Calculations on Ca1 Pt1 Zn2 (space group Pnma) with HSE06, intrinsic part, bands filled at 300 K yield an intrinsic spin Hall conductivity calculated with HSE06 of 226 ħ/e S/cm and a HSE06 spin Hall conductivity with spin polarization parallel to the spin current of 237 ħ/e S/cm.